| crystal | system | method | remark | ¹⁷O C_Q [MHz] |
|---|---|---|---|---|
| amorphous InGaZnO4 | O atom (bonded to 1 In, 1 Ga and 1 Zn; to 2 In, 1 Ga and 1 Zn without the defect; 2.54 Å from the defect) at an O vacancy holding one H (charge -1; as H on metal; the missing O was bonded to 3 In and 1 Zn; nearest metals Zn at 1.6 Å, In at 2.0 Å, In at 2.3 Å, In at 2.5 Å and Ga at 3.6 Å) | LAK on r²SCAN geometries | such values missed their lab check; a learned potential made the glass; metals trap two of the electrons, and in HSE06 such forms are almost never as stable as charge +1 | 4.30 |